Simulation summary

According to the study of doping limits (r²SCAN+rVV10, against HSE06's band edges), tetragonal Hg2SiTe4 [I-4, No. 82] has an n-type Fermi-level limit below EC of 0.13 eV and a p-type doping limit relative to the valence band maximum of 0.07 eV. At the r²SCAN+rVV10 level, orthorhombic GaLuBaO4 [Pnma, No. 62] shows a D_calc of 6.37 g/cm^3, an E_hull (compound itself excluded from the hull) of 59 meV per atom and an energy of cohesion of 6.03 eV atom⁻¹. At the r²SCAN level, Ba5O4 [I4/m] shows an area-averaged γ of the equilibrium crystal shape (ECS) of 0.31 J m-2, a surface area fraction of the dominant form on the equilibrium crystal shape of 26 %, a flatness of the minimum-surface-energy crystal shape of 1.09, an elongation of the equilibrium morphology of 1, a degree of sphericity of the equilibrium crystal habit of 0.92 and a 5 nm particle formation energy of -2.325 eV atom⁻¹. At the r²SCAN level, hexagonal Pd22Ni9Tc33 [P-6m2, No. 187] shows a D_calc of 11.44 g/cm^3, an E_hull (compound itself excluded from the hull) of 37 meV per atom, an energy of cohesion of 5.35 eV atom⁻¹ and a N(EF) of 0.79 per eV per atom. At the r²SCAN+rVV10 level, the (11-1) face of monoclinic Sc5Te4Se4 [C2/m, No. 12] shows a surface energy of 0.57 J m-2. According to r²SCAN, orthorhombic Ti2Mn2Sr3BaO12 [Pmmm, No. 47] has a cell volume per atom of 11.6 Å³/atom. According to DD-r²SCANH with spin-orbit coupling, cubic ordered Mg0.25Hg0.75S [P-43m, No. 215] has a smallest vertical gap relative to the band gap Eg, both from DD-r2SCANH of 0.00 eV. At the r²SCAN level, the (210) face of B2 ReTi shows a surface energy of 3.06 J m-2. According to r²SCAN, cubic ZnCo3N [Pm-3m, No. 221] has an E_f of -0.05 eV atom⁻¹. At the r²SCAN level, a neutral La vacancy in LaAu2Ge2 [I4/mmm] shows a total magnetic moment change ΔM upon vacancy formation of 0.00 μB. At the r²SCAN level, NaLi11Cu5AgSn6 [P3m1] shows an elastic shear modulus of 31 GPa and a modulus of elasticity in tension of 79 GPa. According to GGA-PBEsol, NaLa3Zn4Sn4 [P-6m2] has a D_calc of 6.79 g/cm^3, an E_hull (compound itself excluded from the hull) of 26 meV per atom and a N(EF) of 0.46 per eV per atom. According to r²SCAN, Sr10Ce2Cu3O6N6 [Immm] has a D_calc of 5.43 g/cm^3, an E_hull (compound itself excluded from the hull) of 49 meV per atom, an energy of cohesion of 4.90 eV atom⁻¹ and a N(EF) of 0.22 per eV per atom. At the r²SCAN level, orthorhombic Sn22FeSbO48 [Cmm2, No. 35] shows an elastic shear modulus of 98 GPa and a modulus of elasticity in tension of 254 GPa. According to r²SCAN, monoclinic La6O10 [C2/m, No. 12] has an E_f of -3.44 eV atom⁻¹. At the HSE level, monoclinic Mg5GdSr5LiO12 [P21, No. 4] shows a calculated energy band gap of 4.72 eV. According to r²SCAN, tetragonal Y2Ba3O6 [I4/mmm, No. 139] has a magnetic moment per atom of 0.00 μ_B/atom. According to r²SCAN, the (10-1) face of monoclinic Ir4LuB4 [P2/c, No. 13] has an Ead (intact CH4, r2SCAN) of -0.42 eV. According to r²SCAN, Vac_{In}^× in In2HgS4 thiospinel (In-rich limit) has an energy of formation of 4.36 eV. According to RPBE, the (001) face of monoclinic Zn2Pd3Mn [P2/m, No. 10] has a hydrogen adsorption energy calculated with the RPBE functional of 0.00 eV. According to r²SCAN, hexagonal Ba3O4 [P63/mmc, No. 194] has an elastic shear modulus of 15 GPa and a modulus of elasticity in tension of 42 GPa. According to DD-r²SCANH with spin-orbit coupling, trigonal ZnSrO2 [P3121, No. 152] has a smallest vertical gap relative to the band gap Eg, both from DD-r2SCANH of 0.00 eV. According to r²SCAN+rVV10, MgAl2Te4 [I-42m] has an E_f of -0.67 eV atom⁻¹. At the r²SCAN+rVV10, against HSE06's band edges level, H_{i} in rhombohedral WBS3 [R3m, No. 160] shows a donor ionisation energy (EC − ED) of 0.72 eV, a defect acceptor level above the valence band edge of 1.30 eV, a depth ΔE of the deepest defect level from the closer of Ec and Ev of 0.72 eV and a H⁺ interstitial formation energy at the valence band edge of 1.42 eV. According to r²SCAN, the (0001) surface of MgNb12PbSi4C6 [P-6] has a surface energy of 1.55 J m-2. At the r²SCAN level, tetragonal Sn2Ni4Ca [I4/mcm, No. 140] shows an elastic shear modulus of 36 GPa and a modulus of elasticity in tension of 98 GPa. According to band alignment in G0W0 (on r²SCAN's bands), the (111) surface of LiMoO3 [P-1] (against: TiO2) has an E_vac − E_VBM at the G0W0 level of 5.51 eV, an E_vac − E_CBM (G_0W_0) of 3.04 eV, a G0W0 electron injection barrier from rutile TiO2 at the most stable face of 1.75 eV, a G0W0 valence band offset (hole barrier) from rutile TiO2 of -2.66 eV and a G₀W₀ limiting barrier height for carriers from rutile TiO2 of -2.66 eV. At the r²SCAN level, monoclinic Pt4Co4Fe [C2/m, No. 12] shows a highest magnetic moment on any atom of 3.23 μB, a magnetization of 1.19 T, a Fermi-level spin polarization magnitude of 46 % and an energy advantage of parallel spin alignment over the best alternative arrangement of 26 meV per magnetic atom. According to the study of adsorption in HSE06 (starting from r²SCAN+rVV10's structures), the (102) face of tetragonal GaZn2CuTe4 [I-42m, No. 121] has a DFT-HSE06 adsorption energy of atomic oxygen of 1.80 eV, a DFT-HSE06 adsorption energy of atomic sulfur of 0.57 eV and a HSE06 adsorption energy of O relative to that of S of 1.23 eV. According to r²SCAN, MnAl2Si [P63/mmc] has a calculated energy band gap of 0.00 eV. According to r²SCAN, the (11-20) surface of NiCuBi2 [P-3m1] (no spin) has a work function Φ of 4.36 eV. At the r²SCAN+rVV10 level, GeNb3S6 [P63/mcm] shows an area-averaged γ of the equilibrium crystal shape (ECS) of 0.59 J m-2, a surface area fraction of the dominant form on the equilibrium crystal shape of 66 %, a flatness of the minimum-surface-energy crystal shape of 4.4, an elongation of the equilibrium morphology of 1 and a 5 nm particle formation energy of -1.011 eV atom⁻¹.